Simulation summary

CuAs2 (Pnnm) | DFT (r2SCAN) | net magnetic moment μ: 0.0 Bohr magnetons per atom
Hg2Mo2O7 (P-1) | DFT (PBEsol) | net magnetic moment μ: 0.0 Bohr magnetons per atom
In4Ge4Si4AsP3 (Cm) | r2SCAN+rVV10 | net magnetic moment μ: 0.0 Bohr magnetons per atom
ScAu3 (I4/mmm) | DFT (r2SCAN) | net magnetic moment μ: 0.0 Bohr magnetons per atom
Ga6ZrHf (I4mm) | DFT (PBEsol) | net magnetic moment μ: 0.0 Bohr magnetons per atom
TaO (Pm-3m) | DFT (r2SCAN) | net magnetic moment μ: 0.0 Bohr magnetons per atom
MgCs2GeTe4 (I-42m) | r2SCAN+rVV10 | net magnetic moment μ: 0.0 Bohr magnetons per atom
CuTi2C (P6_3/mmc) | DFT (r2SCAN) (remark: the magnetic order is undecided) | net magnetic moment μ: 0.1 Bohr magnetons per atom
Zn2SiO4 (I-42d) | hybrid DFT (HSE06) | net magnetic moment μ: 0.0 Bohr magnetons per atom
Mn2CoCsO6 (P6_3/mcm) | r2SCAN+U (remark: the magnetic order is undecided) | net magnetic moment μ: 0.6 Bohr magnetons per atom
La4NdO3 (P63/mmc) | DFT (r2SCAN) (remark: 4f moments left out) | net magnetic moment μ: 0.1 Bohr magnetons per atom
In3Mg2LiNa2 (P-4m2) | DFT (r2SCAN) | net magnetic moment μ: 0.0 Bohr magnetons per atom
WBa2NaO4N (P4mm) | DFT (r2SCAN) | net magnetic moment μ: 0.0 Bohr magnetons per atom
FeSmO3 (R3c) | r2SCAN+U (remark: 4f moments left out) | net magnetic moment μ: 0.0 Bohr magnetons per atom [expt.: FeSmO3 (orthoferrite, Pnma): saturation moment per atom = 0.0082 μB (in a saturating field, weak ferromagnetic moment of canted antiferromagnet)]
PtLuH (P6_3/mmc) | r2SCAN+rVV10 | net magnetic moment μ: 0.0 Bohr magnetons per atom
SrGe2 (I4_1/amd) | DFT (r2SCAN) | net magnetic moment μ: 0.0 Bohr magnetons per atom